Calculated properties

r²SCAN run on Li2O2Pb (C2/c) finished: average nearest-neighbor distance at the 2-coordinate Li site = 1.880 Å
GGA-PBE run on InLi7O4 (C2/m) finished: average nearest-neighbor distance at the 2-coordinate Li site = 1.841 Å